Crystal & Space group & Method & Result \\
\hline
cadmium telluride & P6₃/mmc, hexagonal & revPBE+D3(BJ) & density of states within about 0.2 eV of the Fermi level 0.197 states/eV per atom; mean Fermi velocity 4.998 10⁵ m/s; energy relative to the wurtzite structure 50.06 meV/atom \\
CoNi₃Ge₄ & Pm, monoclinic & LDA & density of states within about 0.2 eV of the Fermi level 0.333 states/eV per atom \\
rutile niobium dioxide & - & optB88-vdW & density of states within about 0.2 eV of the Fermi level 0.485 states/eV per atom \\
ScNbN2Cl2 & P-6m2 & PBEsol & density of states within about 0.2 eV of the Fermi level 0.731 states/eV per atom \\